At the MACE-MPA-0 (machine-learned potential) level, indium(I) oxide (In$_2$O) in Pn-3m, no. 224 shows a single-crystal elastic constant C11 of 40.23 GPa, a single-crystal elastic constant C12 of 35.55 GPa and a single-crystal elastic constant C44 of -5.21 GPa.
At the MACE-MPA-0 (machine-learned potential) level, CuNb in P-6m2, no. 187 shows a single-crystal elastic constant C11 of 150.1 GPa, a single-crystal elastic constant C12 of 198.7 GPa, a single-crystal elastic constant C13 of 76.66 GPa, a single-crystal elastic constant C33 of 155.9 GPa and a single-crystal elastic constant C44 of 20.61 GPa.
According to DFT (LDA), fcc chromium metal (remark: doubtful: the cell is unstable against strain in DFT) has a single-crystal elastic constant C11 of 51.71 GPa, a single-crystal elastic constant C12 of 395.7 GPa and a single-crystal elastic constant C44 of -86.23 GPa.
At the CHGNet 0.3.0 (machine-learned potential) level, MnRuO3 in R3c shows a single-crystal elastic constant C11 of 149.6 GPa, a single-crystal elastic constant C12 of 130.7 GPa, a single-crystal elastic constant C13 of 123.8 GPa, a single-crystal elastic constant C33 of 147.5 GPa and a single-crystal elastic constant C44 of 7.00 GPa.
According to DFT-PBEsol, magnesium metatitanate (MgTiO$_3$) in P4mm, no. 99 (remark: doubtful: the cell is unstable against strain in DFT) has a single-crystal elastic constant C11 of 174.7 GPa, a single-crystal elastic constant C12 of 37.80 GPa, a single-crystal elastic constant C13 of 47.35 GPa, a single-crystal elastic constant C33 of 68.96 GPa and a single-crystal elastic constant C44 of -154.7 GPa.
At the MACE-MPA-0+D3(BJ) (machine-learned potential) level, Al$_2$NP in P-6m2, no. 187 (remark: doubtful: the cell is unstable against strain in DFT) shows a single-crystal elastic constant C11 of 203.2 GPa, a single-crystal elastic constant C12 of 241.2 GPa, a single-crystal elastic constant C13 of 15.66 GPa, a single-crystal elastic constant C33 of 117.3 GPa and a single-crystal elastic constant C44 of 21.40 GPa.
At the PET-MAD-S 1.6 (machine-learned potential) level, GaIn$_5$N$_5$Sb in P3m1, no. 156 shows a single-crystal elastic constant C11 of 158.2 GPa, a single-crystal elastic constant C12 of 75.64 GPa, a single-crystal elastic constant C13 of 27.90 GPa, a single-crystal elastic constant C33 of 66.29 GPa and a single-crystal elastic constant C44 of -22.40 GPa.
According to WC, Nb$_2$LiKO$_6$ in R3, no. 146 has a single-crystal elastic constant C11 of 158.4 GPa, a single-crystal elastic constant C12 of 18.27 GPa, a single-crystal elastic constant C13 of 35.48 GPa, a single-crystal elastic constant C33 of 194.9 GPa and a single-crystal elastic constant C44 of -26.78 GPa.
At the MACE-MPA-0 (machine-learned potential) level, lanthanum yttrium oxide (LaYO$_3$) in P3m1, no. 156 shows a single-crystal elastic constant C11 of 186.0 GPa, a single-crystal elastic constant C12 of 132.7 GPa, a single-crystal elastic constant C13 of 80.82 GPa, a single-crystal elastic constant C33 of 138.8 GPa and a single-crystal elastic constant C44 of 62.39 GPa.
At the PET-OMat-S (machine-learned potential) level, Pt2Cu2InAl in P-6m2 shows a single-crystal elastic constant C11 of 231.7 GPa, a single-crystal elastic constant C12 of 159.9 GPa, a single-crystal elastic constant C13 of 85.22 GPa, a single-crystal elastic constant C33 of 280.6 GPa and a single-crystal elastic constant C44 of -26.09 GPa.
According to SevenNet-0 (machine-learned potential), Co$_2$IrSi$_6$ in P-3m1, no. 164 has a single-crystal elastic constant C11 of 177.4 GPa, a single-crystal elastic constant C12 of 181.6 GPa, a single-crystal elastic constant C13 of 155.7 GPa, a single-crystal elastic constant C33 of 190.4 GPa and a single-crystal elastic constant C44 of 0.15 GPa.
According to SevenNet-l3i5 (machine-learned potential), Ba2HfZrSe6 in P-3m1 has a single-crystal elastic constant C11 of 56.37 GPa, a single-crystal elastic constant C12 of 30.20 GPa, a single-crystal elastic constant C13 of 16.19 GPa, a single-crystal elastic constant C33 of 67.73 GPa and a single-crystal elastic constant C44 of -10.24 GPa.
According to DFT-PBEsol, stannic oxide (SnO$_2$) in P4$_2$/nmc, no. 137 (remark: doubtful: the cell is unstable against strain in DFT) has a single-crystal elastic constant C11 of 271.4 GPa, a single-crystal elastic constant C12 of 251.1 GPa, a single-crystal elastic constant C13 of 75.49 GPa, a single-crystal elastic constant C33 of 206.5 GPa and a single-crystal elastic constant C44 of -19.12 GPa.
According to DFT (LDA), fcc niobium metal (remark: doubtful: the cell is unstable against strain in DFT) has a single-crystal elastic constant C11 of -26.60 GPa, a single-crystal elastic constant C12 of 297.8 GPa and a single-crystal elastic constant C44 of -76.22 GPa.
At the SevenNet-l3i5 (machine-learned potential) level, CoCu$_3$ in Fm-3m, no. 225 (remark: not the ground state) shows a single-crystal elastic constant C11 of 138.7 GPa, a single-crystal elastic constant C12 of 156.7 GPa and a single-crystal elastic constant C44 of 92.98 GPa.
At the DFT-PBE level, lead(II) selenide (PbSe) in F-43m, no. 216 (remark: doubtful: the cell is unstable against strain in DFT) shows a single-crystal elastic constant C11 of 33.16 GPa, a single-crystal elastic constant C12 of 29.91 GPa and a single-crystal elastic constant C44 of -5.79 GPa.
At the PET-MAD-S 1.6+D3(BJ) (machine-learned potential) level, CaHgF2I2 in R-3m shows a single-crystal elastic constant C11 of 29.75 GPa, a single-crystal elastic constant C12 of 7.69 GPa, a single-crystal elastic constant C13 of 3.53 GPa, a single-crystal elastic constant C33 of 44.83 GPa and a single-crystal elastic constant C44 of -9.29 GPa.
At the MEAM (force field) level, bcc nickel (remark: doubtful: the cell is unstable against strain in DFT) shows a single-crystal elastic constant C11 of 91.28 GPa, a single-crystal elastic constant C12 of 226.8 GPa and a single-crystal elastic constant C44 of 158.6 GPa.
At the MACE-MPA-0 (machine-learned potential) level, ScBN$_2$ in R3m, no. 160 shows a single-crystal elastic constant C11 of 36.12 GPa, a single-crystal elastic constant C12 of 296.9 GPa, a single-crystal elastic constant C13 of 149.9 GPa, a single-crystal elastic constant C33 of 416.4 GPa and a single-crystal elastic constant C44 of -140.9 GPa.
At the CHGNet 0.3.0 (machine-learned potential) level, AuSb2 in Fm-3m (on the lattice of AuGa2) shows a single-crystal elastic constant C11 of 237.3 GPa, a single-crystal elastic constant C12 of 190.5 GPa and a single-crystal elastic constant C44 of -0.40 GPa.
According to DFT-PBEsol, InBN$_2$ in P3m1, no. 156 (remark: doubtful: the cell is unstable against strain in DFT) has a single-crystal elastic constant C11 of 31.29 GPa, a single-crystal elastic constant C12 of 329.9 GPa, a single-crystal elastic constant C13 of 110.1 GPa, a single-crystal elastic constant C33 of 563.1 GPa and a single-crystal elastic constant C44 of 49.02 GPa.
According to PET-OMat-S (machine-learned potential), Zr$_4$H$_5$ in P-42m, no. 111 has a single-crystal elastic constant C11 of 119.8 GPa, a single-crystal elastic constant C12 of 122.0 GPa, a single-crystal elastic constant C13 of 110.6 GPa, a single-crystal elastic constant C33 of 152.9 GPa and a single-crystal elastic constant C44 of 32.96 GPa.
At the DFT (LDA) level, NiRuSi in F-43m, no. 216 shows a single-crystal elastic constant C11 of 237.1 GPa, a single-crystal elastic constant C12 of 219.3 GPa and a single-crystal elastic constant C44 of -4.42 GPa.
According to DFT-PBE, L12 Pt3Fe in Pm-3m (remark: not the ground state; doubtful) has a single-crystal elastic constant C11 of 304.4 GPa, a ν (Hill average) of 0.341 and a longitudinal acoustic velocity (polycrystalline average) of 4.319 km/s.